## a-Ga₂O₃, O atom (neighbours Ga at 1.86 Å (which has 4 O), Ga at 1.93 Å (5 O), Ga at 2.02 Å (5 O); 2.68 Å from the defect) at an O vacancy holding one H (charge 0; as H on metal; the missing O was bonded to 3 Ga; nearest metals Ga at 1.4 Å, Ga at 1.8 Å, Ga at 2.6 Å, Ga at 3.4 Å and Ga at 3.5 Å)
LAK on r2SCAN geometries results
remark: a learned potential made the glass; this form is never the stable one in HSE06
net s spin on the atom (in its PAW sphere): 0.011 electrons
net p spin on the atom (in its PAW sphere): 0.122 electrons

## the reaction MoO2Cl2* → MoOCl2* + O* on Si-terminated tetragonal MoSi2(112) precovered with 4.8 Cl per nm², 1.24 nm² cell
RPBE//rev-vdW-DF2 results
remark: the saddle has no imaginary mode on a rigid slab; the surface itself rearranges; the layer rearranges into a higher form than its reference, and a lower one may exist
energy of the transition state relative to the gas-phase reactant: 0.62 eV
energy of the transition state less that on the clean surface, both relative to the gas: 1.50 eV

## twin boundary in MoP (WC-type, twin plane (303̄5))
r²SCAN results
remark: not checked against measurements
grain boundary energy: 1.466 J/m²
excess volume per area: 0.17 Å

## gaseous MgMe2⁻, doublet, anion of: dimethylmagnesium
ωB97X-D3(BJ) results
remark: the ion is at best metastable
Hirshfeld charge on the Mg atom: 0.00 e
Hirshfeld charge on each methyl ligand: -0.50 e
Hirshfeld spin population on the Mg atom: 0.76
Hirshfeld spin population on each methyl ligand: 0.12

## amorphous multicomponent oxide with In, Ga and Zn cations in a mole ratio of 1:1:4, O atom (bonded to 2 Ga and 1 Zn at 1.85 to 2.01 Å), non-defective cell, melt-quench realization 1
r²SCAN results
remark: such values missed their lab check; a learned potential made the glass
quadrupole coupling C_Q of ¹⁷O: 4.25 MHz
field-gradient asymmetry η: 0.80

## loss of one H atom from adsorbed CH₂CCHC to the Ir(111) surface, leaving CHCCHC* and H*
harmonic transition-state theory on RPBE//rev-vdW-DF2 results
log10 of the forward rate constant in s⁻¹ (200 °C): 3.3
log10 of the forward rate constant in s⁻¹ (300 °C): 5.1
log10 of the forward rate constant in s⁻¹ (400 °C): 6.3
log10 of the backward rate constant in s⁻¹ (300 °C, per site at unit coverages): 5.9

## the aqueous cleavage of the Si-N bond of Si(NH2)2(OH)-NHSiH3 (a cluster model of silicon nitride) by HF with HCl, 3 further explicit waters, etchant at 1 mol/L, its parts already together, an alternative to the lowest path found, associative path
ωB97M-V/C-PCM//B3LYP-D4 results
remark: this method missed its lab check; the vibrations don't confirm a saddle; ωB97M-V's Si-N barriers are far below those from measured etch rates
Gibbs energy barrier at 25 °C (largest rise from the reactants or any minimum reached first): 43.1 kJ/mol

## elementary step CHC* → CH* + C* over Mo(110) in the presence of 6.2 preadsorbed O* per nm², lateral cell area: 1.12 nm²
RPBE//rev-vdW-DF2 results
activation barrier from the adsorbed reactant: 1.40 eV
energy of the transition state less that on the clean surface, both relative to the gas: 0.88 eV

## the gas-phase reaction SiH3(NsBu2) + H2O → SiH2(NsBu2)(OH) + H2
transition-state theory on CCSD(T)//PBE0-D3(BJ) results
remark: not checked against measurements; the barrier from the reactants' complex may be much higher
log10 of the rate per molecule in s⁻¹ under 100 Pa of the co-reactant (200 °C): -14.0
log10 of the rate per molecule in s⁻¹ under 100 Pa of the co-reactant (300 °C): -11.3
log10 of the rate per molecule in s⁻¹ under 100 Pa of the co-reactant (400 °C): -9.4

## Ge₃Lu₃Ni₂ (space group Cmcm), relaxed using the r2SCAN functional, a the shortest axis and c the longest
r²SCAN results
mean Fermi velocity: 4.52 ×10⁵ m/s

## ZrO₂ + 6.25 at.% Al (cation basis), orthorhombic Pbca, antipolar, with 1.56% of O sites empty to balance the dopant charge, 0% biaxial strain relative to the polar phase's (001) plane, lowest-energy orientation for this phase, one Zr₃₀Al₂O₆₃ SQS cell
r²SCAN results
remark: not checked against measurements
shortest edge of the pseudocubic cell: 5.029 Å
middle edge of the pseudocubic cell: 5.054 Å
longest edge of the pseudocubic cell: 5.276 Å

## single Fe adatom on a free-standing pristine 1T-PtSe₂ monolayer
rev-vdW-DF2 on r2SCAN+rVV10 geometries results
remark: the same calculation in r2SCAN+rVV10 missed its lab check
binding energy (at its deepest site, against the free atom, positive if bound): 2.99 eV

## H adatom overlayer on Al/Ru-terminated RuAl(110), lateral cell area: 1.01 nm²
r2SCAN+rVV10//rev-vdW-DF2 results
remark: not checked against measurements; the slab's lower magnetic state isn't used
mean formation energy per adsorbate (1.0 per nm², against H2(g)): -0.80 eV
mean formation energy per adsorbate (3.9 per nm², against H2(g)): -0.84 eV
mean formation energy per adsorbate (7.9 per nm², against H2(g)): -0.85 eV
mean formation energy per adsorbate (9.9 per nm², against H2(g)): -0.77 eV
mean formation energy per adsorbate (11.8 per nm², against H2(g)): -0.72 eV
mean formation energy per adsorbate (13.8 per nm², against H2(g)): -0.69 eV

## Ag_5/TiC(100) (clean surface), lowest-energy flat-lying configuration
r2SCAN+rVV10 results
shortest Ag-Ag distance within the cluster: 2.72 Å
shortest distance to a surface C atom: 2.31 Å
net Bader charge on the cluster: 0.05 e
net Hirshfeld spin moment on the cluster: 0.0 μB
adhesion energy against the free cluster frozen in this shape (positive if bound): 5.57 eV

## Al₄Ca (space group I4/mmm), calcium-site vacancy (V(Ca))
PBEsol + defect scattering theory results
remark: not checked against measurements
residual resistivity in the dilute limit (averaged over directions): 5.07 μΩ cm per at.%

## AlN(0001) slab in which three of every four top aluminum atoms carry NH₂ and the fourth carries NH₃, reaction Mo(MeCp)(CO)2(NO) → Mo(MeCp)(CO)(NO)* + CO (Mo(MeCp)(CO)2(NO) = dicarbonyl(methylcyclopentadienyl)(nitrosyl)molybdenum), slab cell with a surface area of 1.00 nm²
r2SCAN+rVV10 results
remark: the polar slab has an unscreened field
length of the new Mo-N bond in the product: 2.41 Å